Simulation summary

According to r²SCAN+rVV10 on rescaled rev-vdW-DF2 geometries, substitutional Nb at a site 3.0 Å below the Mo(100) surface (remark: the same calculation in rev-vdW-DF2 missed its lab check on pure metals) has a substitution energy (Nb taken from solid Nb, Mo returned to solid Mo) of -0.40 eV and a segregation energy (from the like site 4.6 Å deep, negative if this site is favored) of -0.18 eV.
At the r²SCAN+rVV10 on rescaled rev-vdW-DF2 geometries level, Hf in place of one Si atom 0.5 Å below the Si/Ti-terminated C54-TiSi2(131) surface (axes a < b < c, Hf relaxes off the site) (remark: the same calculation in rev-vdW-DF2 missed its lab check on pure metals) shows a substitution energy (Hf taken from solid Hf, Si returned to solid Si) of 0.01 eV and a segregation energy (from the like site 4.6 Å deep, negative if this site is favored) of -1.25 eV.
According to BEEF-vdW on rescaled rev-vdW-DF2 geometries, one Ta atom filling a single Si vacancy in the top atomic layer of the Si-terminated (021) facet of ZrSi₂ (axis convention c < a < b) (remark: the same calculation in rev-vdW-DF2 missed its lab check on pure metals) has a substitution energy (Ta taken from solid Ta, Si returned to solid Si) of 2.80 eV and a segregation energy (from the like site 5.6 Å deep, negative if this site is favored) of 0.89 eV.
According to r2SCAN, Pd at an Ni site in a-Ni₅₀Zr₅₀ (arithmetic mean over sites) (remark: not checked against measurements; a learned potential made the glass; only 2 sites gave a value) has a substitution energy (against bulk Pd and bulk Ni) of -0.39 eV.